- Fe₃V₃Mo₂O₁₈ (P2₁/m): r2SCAN+U (remark: the magnetic order is undecided) largest atom-resolved magnetic moment 3.99 Bohr magnetons, magnetization 0.00 T, ferromagnetic stabilization energy relative to the lowest competing magnetic order -5 meV per magnetic atom
- La2MnFeO6 (P21/c): r2SCAN+U theoretical density 6.59 g cm⁻³, formation energy ΔEcp relative to the most competing phases 21 meV atom⁻¹
- CsTlCl₃ (Fm-3m): DFT-HSE06 calculated band gap 1.50 eV [experimental value: CsTlCl3 (double perovskite): band gap 2.5 eV (indirect)]
- La₂ScGaO₆ (P2₁/c): r2SCANh E_f -3.43 eV per atom